Q: What does RPBE give for As at the Σ3 (111)[1-10] symmetric tilt grain boundary in fcc Cu (one solute atom per 0.66 nm²) (remark: the same calculation in r2SCAN missed its lab check)?
A: The energy change on moving the solute from a substitutional site in bulk Cu to the most stable segregation site is -0.01 eV.